Calculated properties

Task: estimate the LAK on r2SCAN geometries result for an O atom (bonded to 2 Ga and 1 Zn; 3.75 Å from the defect) at an O vacancy holding one H (charge +1; as H on metal; the missing O was bonded to 1 In and 2 Ga; nearest metals Ga at 2.0 Å, In at 2.1 Å, Ga at 2.2 Å, Ga at 3.1 Å and In at 3.6 Å) in amorphous In-Ga-Zn oxide (In:Ga:Zn = 1:4:1) (remark: such values missed their lab check; a learned potential made the glass).
Answer: NQCC C_Q for ¹⁷O 5.68 MHz

Q: What does DFT (r2SCAN) give for an O atom (bonded to 3 Ga; 2.77 Å from the defect) at interstitial H (charge -1; as a hydroxyl; nearest metals Ga at 2.5 Å, Ga at 2.5 Å, Ga at 2.5 Å, Zn at 2.6 Å and Ga at 3.2 Å) in amorphous Ga-Zn oxide (Ga:Zn = 5:1) (remark: such values missed their lab check; a learned potential made the glass; metals trap two of the electrons)?
A: The NQCC C_Q for ¹⁷O is 2.73 MHz and the asymmetry parameter η of the electric field gradient tensor is 0.26.

Q: What does DFT (r2SCAN) give for an O atom (neighbours Ga at 1.83 Å (which has 4 O), In at 2.12 Å (5 O), In at 2.17 Å (5 O); 2.51 Å from the defect) at an O vacancy holding one H (charge +1; as H on metal; the missing O was bonded to 2 In and 1 Ga; nearest metals Ga at 1.7 Å, In at 2.1 Å, In at 2.3 Å, Ga at 3.4 Å and Ga at 3.5 Å) in amorphous In-Ga mixed oxide with a molar In-to-Ga ratio of 1:2 (remark: such values missed their lab check; a learned potential made the glass)?
A: The NQCC C_Q for ¹⁷O is 6.34 MHz and the asymmetry parameter η of the electric field gradient tensor is 0.19.

Q: What does LAK on r2SCAN geometries give for an O atom (bonded to 1 In and 3 Zn; to 2 In and 2 Zn without the defect; 3.62 Å from the defect) at interstitial H (charge -1; as a hydroxyl; nearest metals In at 2.5 Å, In at 2.6 Å, In at 2.8 Å, In at 2.9 Å and In at 3.3 Å) in amorphous In-Zn oxide (In:Zn = 1:2) (remark: such values missed their lab check; a learned potential made the glass; metals trap two of the electrons, and in HSE06 such forms are almost never as stable as charge +1; includes a lasting rearrangement of the glass)?
A: The NQCC C_Q for ¹⁷O is -1.92 MHz.

Q: What does LAK on r2SCAN geometries give for an O atom (bonded to 4 In; 2.63 Å from the defect) at an O vacancy holding two H (charge 0; as two H on metals; the missing O was bonded to 3 In and 1 Ga; nearest metals In at 2.1 Å, Ga at 2.2 Å, In at 2.4 Å, In at 2.4 Å and Ga at 3.7 Å) in In-Ga-Zn oxide (amorphous, 3:2:1 metal atomic ratio) (remark: such values missed their lab check; a learned potential made the glass; the sign means little, as η is near 1)?
A: The NQCC C_Q for ¹⁷O is 1.69 MHz.

Task: estimate the r2SCAN with semicore states result for an O atom (bonded to 1 In and 2 Ga at 1.88 to 2.07 Å) in amorphous In-Ga oxide (In:Ga = 1:5) (defect-free, quenched sample 8) (remark: such values missed their lab check; a learned potential made the glass).
Answer: NQCC C_Q for ¹⁷O 4.07 MHz

Q: What does HSE06 on r2SCAN geometries give for an O atom (bonded to 4 Zn; 3.64 Å from the defect) at an O vacancy holding one H (charge +1; as H on metal; the missing O was bonded to 4 Zn; nearest metals Zn at 1.7 Å, Zn at 1.9 Å, Zn at 2.1 Å, Zn at 2.4 Å and Zn at 3.4 Å) in amorphous Ga-Zn oxide (Ga:Zn = 1:2) (remark: such values missed their lab check; a learned potential made the glass)?
A: The NQCC C_Q for ¹⁷O is 2.39 MHz.

Q: What does HSE06 on r2SCAN geometries give for an O atom (neighbours Ga at 1.80 Å (which has 4 O), Zn at 1.91 Å (4 O), Zn at 1.92 Å (5 O); 3.78 Å from the defect) at an O vacancy (charge 0; the missing O was bonded to 2 Ga and 1 Zn; nearest metals Ga at 1.0 Å, Ga at 2.0 Å, Zn at 2.4 Å, Zn at 3.1 Å and Zn at 3.6 Å) in amorphous In-Ga-Zn oxide (In:Ga:Zn = 1:3:6) (remark: such values missed their lab check; a learned potential made the glass)?
A: The NQCC C_Q for ¹⁷O is 5.08 MHz and the asymmetry parameter η of the electric field gradient tensor is 0.63.

Task: estimate the HSE06 on r2SCAN geometries result for an O atom (bonded to 1 In and 3 Zn; 3.26 Å from the defect) at an O vacancy with one H 2.3 Å away (charge -1; as H on metal; the missing O was bonded to 1 In and 2 Zn; the metals nearest to the vacant site are Zn at 1.5 Å, Zn at 1.6 Å, In at 1.8 Å, In at 3.0 Å and In at 3.7 Å) in amorphous In-Zn mixed oxide with a molar In-to-Zn ratio of 5:1 (remark: such values missed their lab check; a learned potential made the glass; it may ionize in a larger cell; metals trap two of the electrons, and in HSE06 such forms are almost never as stable as charge +1).
Answer: NQCC C_Q for ¹⁷O 3.25 MHz

Task: estimate the LAK on r2SCAN geometries result for an O atom (bonded to 3 In and 1 Zn; 2.43 Å from the defect) at interstitial H (charge -1; as H on metal; nearest metals Zn at 1.7 Å, Ga at 2.0 Å, In at 2.2 Å, In at 2.3 Å and Zn at 2.9 Å) in In-Ga-Zn oxide (amorphous, 2:3:1 metal atomic ratio) (remark: such values missed their lab check; a learned potential made the glass; usually not the lowest form at this charge).
Answer: NQCC C_Q for ¹⁷O -2.07 MHz

Q: What does HSE06 on r2SCAN geometries give for an O atom (bonded to 3 Ga; 3.11 Å from the defect) at an O vacancy holding one H (charge -1; as H on metal; the missing O was bonded to 3 In and 1 Ga; nearest metals In at 2.1 Å, In at 2.2 Å, Ga at 2.5 Å, In at 2.7 Å and In at 3.6 Å) in amorphous In-Ga mixed oxide with a molar In-to-Ga ratio of 3:1 (remark: such values missed their lab check; a learned potential made the glass; it may ionize in a larger cell; metals trap two of the electrons, and in HSE06 such forms are almost never as stable as charge +1)?
A: The NQCC C_Q for ¹⁷O is 5.25 MHz.

Q: What does DFT (r2SCAN) give for an O atom (of a hydroxyl; neighbours In at 2.13 Å (which has 5 O), In at 2.16 Å (5 O); H at 0.983 Å; 0.98 Å from the defect) at interstitial H (charge -1; as a hydroxyl; nearest metals In at 2.4 Å, In at 2.7 Å, In at 2.7 Å, In at 3.0 Å and Ga at 3.2 Å) in In-Ga-Zn oxide (amorphous, 3:1:1 metal atomic ratio) (remark: such values missed their lab check; a learned potential made the glass; the structure isn't a minimum in HSE06; it may ionize in a larger cell; metals trap two of the electrons, and in HSE06 such forms are almost never as stable as charge +1)?
A: The NQCC C_Q for ¹⁷O is -5.15 MHz and the asymmetry parameter η of the electric field gradient tensor is 0.57.